First-principles data

DFT-PBEsol predicts that a two-dimensional crystal of ordered W0.5Mo0.5STe (remark: doubtful) has an ionization potential of 4.45 eV.